β-Si3N4 (P63/m), As on Si's site, charge -2, spin 1/2, about C1 symmetry, nucleus: N with 2 Si at 1.71 Å and 1 As at 1.91 Å, 1.91 Å from the atom with the most spin | HSE (remark: this charge is never the stable one) | smallest-magnitude principal value of the ¹⁴N hyperfine tensor -1.22 MHz | ¹⁴N A-tensor eigenvalue of intermediate magnitude -1.71 MHz | largest-magnitude principal value of the ¹⁴N hyperfine tensor 5.85 MHz | core spin-polarisation contribution to the ¹⁴N Fermi contact term -1.89 MHz